At the DFT (r2SCAN) level, Al at the Σ5 (310)[001] symmetric tilt grain boundary in fcc Ir (one solute atom per 0.94 nm²) (remark: this method missed its lab check) shows a segregation energy at the preferred site with respect to the substitutional position in bulk Ir (negative = exothermic) of -0.18 eV.